Calculated properties

According to HSE, Bi substituting for Sn in In2SnTe (I-42d) (1 in 8) (remark: doubtful: it includes the strain energy of another functional's geometry) has a substitutional energy of 0.36 eV.
According to r²SCAN, Cl substituting for O (next to 2 Ir) in Y2Ir2O7 (Fd-3m) (1 in 28) has a substitutional energy of 2.64 eV.